Simulation summary

| formula | space group | case | theory | remark | result |
|---|---|---|---|---|---|
| InMgSb | R3m | -1.2% (0001) biaxial strain | PET-OMat-S (machine-learned potential) | - | energy relative to the unstrained cell 1.192 meV/atom; mean in-plane stress, positive in tension -0.536 GPa |
| Cs3Cl2Br | P-6m2 | uniaxially strained by -0.8% along [0001] | DFT (PBEsol) | - | energy relative to the unstrained cell 0.202 meV/atom; uniaxial stress, positive in tension -0.168 GPa |
| VSCl | C2/m | -2.4% axial strain along [010] at fixed cross-section | rev-vdW-DF2 | - | energy relative to the unstrained cell 4.749 meV/atom; uniaxial stress, positive in tension -3.090 GPa |
| V3Ru2 | P4/mmm | +2% (110) biaxial strain | r2SCAN meta-GGA | doubtful | energy relative to the unstrained cell 12.59 meV/atom |
| AgSbSe | Pnma | uniaxially strained by -1.6% along [001] | r2SCAN meta-GGA | - | energy relative to the unstrained cell 0.575 meV/atom; uniaxial stress, positive in tension -0.388 GPa |
| Pb4SSe2Te | F222 | +3% biaxial strain parallel to (110), zero out-of-plane strain | PET-OMAD-S (machine-learned potential) | - | energy relative to the unstrained cell 16.68 meV/atom; mean in-plane stress, positive in tension 2.861 GPa |
| rock salt yttrium nitride | - | -0.5% (111) biaxial strain | r2SCAN meta-GGA | - | energy relative to the unstrained cell 0.890 meV/atom; mean in-plane stress, positive in tension -1.967 GPa |
| CuCo5 | Cmmm | +2.25% biaxial strain parallel to (100), zero out-of-plane strain | MACE-MPA-0 (machine-learned potential) | - | energy relative to the unstrained cell 13.20 meV/atom; mean in-plane stress, positive in tension 7.975 GPa |
| GaBiS | C2/m | +1% (100) biaxial strain | r2SCAN+D3(BJ) | - | energy relative to the unstrained cell 0.877 meV/atom; mean in-plane stress, positive in tension 0.586 GPa |
| AgCdGaTe2Se | Cc | -3% (100) biaxial strain | MACE-MPA-0 (machine-learned potential) | - | energy relative to the unstrained cell 12.80 meV/atom; mean in-plane stress, positive in tension -2.188 GPa |
| Lu2Cr2C3 | C2/m | +1.6% biaxial strain in the (100) plane, other dimensions held | r2SCAN meta-GGA | doubtful | energy relative to the unstrained cell 7.160 meV/atom |
| Ge7S2SeTe4 | R3m | +0.8% (0001) biaxial strain | SevenNet-l3i5 (machine-learned potential) | - | energy relative to the unstrained cell 0.733 meV/atom; mean in-plane stress, positive in tension 0.575 GPa |
| Pb2CdS3 | I4/mmm | +1% (110) biaxial strain | DFT-LDA | - | energy relative to the unstrained cell 2.299 meV/atom; mean in-plane stress, positive in tension 1.548 GPa |
| InGa2P2Sb | Imm2 | +1.5% biaxial strain parallel to (010), zero out-of-plane strain | r2SCAN meta-GGA | - | energy relative to the unstrained cell 5.188 meV/atom; mean in-plane stress, positive in tension 2.274 GPa |
| Sr2CaBr6 | C2/m | uniaxially strained by -1.5% along [001] | rev-vdW-DF2 | - | energy relative to the unstrained cell 0.789 meV/atom; uniaxial stress, positive in tension -0.496 GPa |
| Na2VS2F | C2/m | [010], [100] shear strain component = +3.38% | HISS | - | energy relative to the unstrained cell 2.393 meV/atom; shear stress 1.377 GPa |
| Y7In2Se3 | C2/m | +3% (001) biaxial strain | DFT (PBEsol) | - | energy relative to the unstrained cell 11.22 meV/atom; mean in-plane stress, positive in tension 2.210 GPa |
| α-chromium | - | +1% biaxial strain parallel to (001), zero out-of-plane strain | DFT (PBEsol) | doubtful: two programs disagree under PBEsol | energy relative to the unstrained cell 3.773 meV/atom |
| AgAlSe2 (silver aluminum selenide) | P-4m2 | +1.5% (001) biaxial strain | r2SCAN+D3(BJ) | - | energy relative to the unstrained cell 2.113 meV/atom; mean in-plane stress, positive in tension 0.944 GPa |
| Cu2HgTiS4 | I-42m | uniaxially strained by +1.5% along [100] | WC | - | energy relative to the unstrained cell 0.497 meV/atom; uniaxial stress, positive in tension 0.527 GPa |
| IrNiPd4 | Amm2 | +0.75% (001) biaxial strain | MACE-MPA-0 (machine-learned potential) | - | energy relative to the unstrained cell 1.365 meV/atom; mean in-plane stress, positive in tension 1.991 GPa |
| NiRh7Pd2 | C2 | +0.8% (001) biaxial strain | PET-OMat-S (machine-learned potential) | - | energy relative to the unstrained cell 2.382 meV/atom; mean in-plane stress, positive in tension 3.337 GPa |
| Fr2ZnCdAs2 | P-6m2 | +1% (0001) biaxial strain | SG4 | - | energy relative to the unstrained cell 1.753 meV/atom; mean in-plane stress, positive in tension 0.929 GPa |
| Pt7Al | Fm-3m | +3% axial strain along [111] at fixed cross-section | EAM (force field) | - | energy relative to the unstrained cell 13.21 meV/atom; uniaxial stress, positive in tension 8.537 GPa |
| K2TeBrCl5 | I4mm | -2.4% uniaxial strain along [100] | DFT (PBEsol) | - | energy relative to the unstrained cell 1.569 meV/atom; uniaxial stress, positive in tension -0.561 GPa |
| Ti2MoGe6 | C222 | -1% (001) biaxial strain | SevenNet-l3i5 (machine-learned potential) | - | energy relative to the unstrained cell 2.460 meV/atom; mean in-plane stress, positive in tension -2.494 GPa |
| CuInBr4 | C2/m | -1.2% biaxial strain in the (100) plane | rev-vdW-DF2 | - | energy relative to the unstrained cell 1.761 meV/atom; mean in-plane stress, positive in tension -0.823 GPa |
| Cd3Hg2Zn3S8 | P3m1 | -1% uniaxial strain along [0001] | Stillinger-Weber (force field) | - | energy relative to the unstrained cell 0.742 meV/atom; uniaxial stress, positive in tension -1.046 GPa |
| Sc2Te3 (scandium(III) telluride) | Fddd | [100], [001] shear strain component = +2.4% | r2SCAN meta-GGA | - | energy relative to the unstrained cell 1.596 meV/atom; shear stress 0.703 GPa |
| AgAlGeS4 | I-4 | -1% uniaxial strain along [001] | PET-OMAD-S+D3(BJ) (machine-learned potential) | - | energy relative to the unstrained cell 0.176 meV/atom; uniaxial stress, positive in tension -0.275 GPa |
| LaCuPb | P63mc | +1.5% biaxial strain parallel to (10-10), zero out-of-plane strain | PET-OMAD-S (machine-learned potential) | - | energy relative to the unstrained cell 4.502 meV/atom; mean in-plane stress, positive in tension 1.904 GPa |
| OsO2F4 | P61 | +1.5% (0001) biaxial strain | r2SCAN+D3(BJ) | - | energy relative to the unstrained cell 0.621 meV/atom; mean in-plane stress, positive in tension 0.467 GPa |